PBE0 gives Al on Hf's site next to Ti on Hf's site in HfO2 (Pca21) (remark: Al_Hf–Ti_Hf(-8) may not be converged; some electrons of Al_Hf–Ti_Hf(-8) may be the host's own) a (−3/−8) thermodynamic transition level above the valence band edge of 6.38 eV.